Simulation summary

Compound	Symmetry	Case	Functional	Remark	Result
Ag3PtMg2O6	C2/m	(010) slab, 13.8 Å thick	PBEsol	-	electronic DOS in a window of about ±0.2 eV centered on the Fermi energy 0.559 states/eV per atom
ZnMg2Si	Amm2	(010) slab, 7.8 Å thick	PBEsol	-	electronic DOS in a window of about ±0.2 eV centered on the Fermi energy 0.449 states/eV per atom
Ni2PtFeMn2	P4mm	(110) slab, 3.8 Å thick	PBEsol	-	electronic DOS in a window of about ±0.2 eV centered on the Fermi energy 0.807 states/eV per atom; spin polarization around the Fermi energy -37.57 %; largest on-site spin moment 3.808 Bohr magnetons
Au3InGaSb	-	(100) film, about 8 Å thick (on the ordered crystal's own axes), with Pb for the outermost In	r2SCAN	-	electronic DOS in a window of about ±0.2 eV centered on the Fermi energy 0.331 states/eV per atom
MoTa5	P4/mmm	(110) slab, 6.9 Å thick	PBEsol	-	electronic DOS in a window of about ±0.2 eV centered on the Fermi energy 1.159 states/eV per atom
CoTi	Pnma	-	r2SCAN+rVV10	-	electronic DOS in a window of about ±0.2 eV centered on the Fermi energy 0.875 states/eV per atom
MnTa3	P4/mmm	(110) slab, 4.4 Å thick	HSE06	-	electronic DOS in a window of about ±0.2 eV centered on the Fermi energy 0.644 states/eV per atom
Ta7Cr6	-	(10-11) film, about 8 Å thick	WC	-	electronic DOS in a window of about ±0.2 eV centered on the Fermi energy 1.164 states/eV per atom
AlY3	Pm-3m	(111) slab, 5.4 Å thick	LDA	doubtful	electronic DOS in a window of about ±0.2 eV centered on the Fermi energy 1.833 states/eV per atom
BiSnNi	R-3m	(11-20) slab, 6.4 Å thick	r2SCAN	doubtful	electronic DOS in a window of about ±0.2 eV centered on the Fermi energy 0.580 states/eV per atom
Mo2WTa3	Cmmm	-	r2SCAN+SOC	-	electronic DOS in a window of about ±0.2 eV centered on the Fermi energy 0.724 states/eV per atom
Al3Cu2Sr4	C2/m	(110) slab, 11.7 Å thick	r2SCAN+SOC	-	electronic DOS in a window of about ±0.2 eV centered on the Fermi energy 0.630 states/eV per atom
PdIr2Si2	P4/mbm	-	LDA	-	electronic DOS in a window of about ±0.2 eV centered on the Fermi energy 0.339 states/eV per atom
Ni4PtFe4Mn	P4mm	-	r2SCAN	-	electronic DOS in a window of about ±0.2 eV centered on the Fermi energy 0.677 states/eV per atom; spin polarization around the Fermi energy -60.16 %; largest on-site spin moment 3.790 Bohr magnetons
Nb2MoNi	P4/mmm	(110) surface, 6.8 Å film	PBEsol	-	electronic DOS in a window of about ±0.2 eV centered on the Fermi energy 1.005 states/eV per atom
Al2Cu4Sr3	C2/m	(110) slab, 12.0 Å thick	optB88-vdW	-	electronic DOS in a window of about ±0.2 eV centered on the Fermi energy 0.653 states/eV per atom